At the vdW-DF-cx level, the neutral vacancy in fcc Cu (27-atom cell) shows a N(E) within ~0.4 eV of E<sub>F</sub> of 0.257 states/eV per atom.
According to vdW-DF-C09, trigonal SnSi<sub>5</sub> (P-3m1) has a N(E) within ~0.4 eV of E<sub>F</sub> of 0.098 states/eV per atom.
According to r²SCAN, orthorhombic Nb<sub>5</sub>Hf<sub>3</sub>C<sub>2</sub>N<sub>6</sub> (Amm2) has a N(E) within ~0.4 eV of E<sub>F</sub> of 0.314 states/eV per atom.
According to PBEsol, tetragonal ZnPdTi<sub>2</sub> (P4/mmm) (under -1% of biaxial strain in the (001) plane) has a N(E) within ~0.4 eV of E<sub>F</sub> of 1.077 states/eV per atom.
At the PBEsol+SOC level, a zirconium dopant on a lutetium site in B2 AuLu (Pm-3m) (25% Zr) shows a N(E) within ~0.4 eV of E<sub>F</sub> of 0.727 states/eV per atom.
At the PBE+D3 level, Ag2CuSn (Pmm2) shows a N(E) within ~0.4 eV of E<sub>F</sub> of 0.266 states/eV per atom.
At the BLYP level, an oxygen dopant on a nitrogen site in trigonal NbTaCN (P3m1) (25% O) shows a N(E) within ~0.4 eV of E<sub>F</sub> of 0.438 states/eV per atom.
At the PBE+D3(BJ) level, 1T-PtTe<sub>2</sub> shows a N(E) within ~0.4 eV of E<sub>F</sub> of 0.389 states/eV per atom.
At the PBE level, a sulfur dopant on a nitrogen site (site 1 of 3) in rhombohedral Zr<sub>6</sub>CN<sub>3</sub> (R3) (1 in 9) shows a N(E) within ~0.4 eV of E<sub>F</sub> of 0.531 states/eV per atom.
According to r²SCAN, the neutral tantalum vacancy in a sheet of WTaSe<sub>4</sub> (36-atom cell) (remark: doubtful) has a N(E) within ~0.4 eV of E<sub>F</sub> of 0.428 states/eV per atom.
At the LDA level, hexagonal Nb<sub>2</sub>TaV<sub>3</sub>C<sub>6</sub> (P-6) shows a N(E) within ~0.4 eV of E<sub>F</sub> of 0.529 states/eV per atom.
At the r²SCAN level, a niobium dopant on a titanium site in hexagonal MoTiN<sub>2</sub> (P-6m2) (11.1% Nb) shows a N(E) within ~0.4 eV of E<sub>F</sub> of 0.263 states/eV per atom.
According to LDA, the (11-20) surface of hexagonal FeSe (P63/mmc) (7.7 Å film) has a N(E) within ~0.4 eV of E<sub>F</sub> of 1.794 states/eV per atom, a spin polarisation near the Fermi level of -27.60 % and a maximum local spin moment of 2.506 μB.
According to PBE, a manganese dopant on a copper site (site 2 of 4) in tetragonal Cu<sub>7</sub>Ag<sub>2</sub>Au<sub>3</sub> (P-4m2) (14.3% Mn) has a N(E) within ~0.4 eV of E<sub>F</sub> of 0.341 states/eV per atom, a spin polarisation near the Fermi level of -25.03 %, a total magnetization of the cell of 4.334 μB and a maximum local spin moment of 4.245 μB.
According to GFN1-xTB (tight binding), a hafnium dopant on a titanium site in a sheet of TiSe<sub>2</sub> (14.3% Hf) has a N(E) within ~0.4 eV of E<sub>F</sub> of 0.964 states/eV per atom.
According to PBEsol, an aluminum dopant on a tin site in rhombohedral Bi<sub>3</sub>Sn<sub>3</sub>Th<sub>2</sub> (R-3m) (1 in 12) has a N(E) within ~0.4 eV of E<sub>F</sub> of 0.572 states/eV per atom.
At the rev-vdW-DF2 level, trigonal WNbS<sub>3</sub>Se (P3m1) (remark: doubtful) shows a N(E) within ~0.4 eV of E<sub>F</sub> of 0.387 states/eV per atom.
According to PBEsol, N substituting for C (site 1 of 4) in GeSi4C4Sn (P3m1) (1 in 12) has a N(E) within ~0.4 eV of E<sub>F</sub> of 0.183 states/eV per atom.
At the LDA level, a lead dopant on a titanium site (site 2 of 2) in monoclinic Ti<sub>2</sub>CaS<sub>4</sub> (P2/m) (12.5% Pb) shows a N(E) within ~0.4 eV of E<sub>F</sub> of 0.509 states/eV per atom.
At the SCAN level, a molybdenum dopant on a hafnium site in rhombohedral NbHfCN (R3m) (1 in 7) shows a N(E) within ~0.4 eV of E<sub>F</sub> of 0.310 states/eV per atom.
According to PBEsol, hexagonal NiTe (under +0.5% of biaxial strain in the (0001) plane) has a N(E) within ~0.4 eV of E<sub>F</sub> of 0.620 states/eV per atom.
At the PBE level, a platinum dopant on a palladium site (next to 2 Ag, 4 Au and 6 Pd) in monoclinic AgAuPd<sub>2</sub> (P2/m) (1 in 16) shows a N(E) within ~0.4 eV of E<sub>F</sub> of 0.553 states/eV per atom.
According to r²SCAN, a boron dopant on a nitrogen site (site 1 of 2) in monoclinic Hf<sub>5</sub>C<sub>2</sub>N<sub>3</sub> (C2/m) (1 in 9) has a N(E) within ~0.4 eV of E<sub>F</sub> of 0.206 states/eV per atom.
At the revPBE+D3(BJ) level, a zinc dopant on a gallium site (site 2 of 4) in orthorhombic Ga<sub>8</sub>Ca<sub>3</sub> (Immm) (12.5% Zn) shows a N(E) within ~0.4 eV of E<sub>F</sub> of 0.351 states/eV per atom.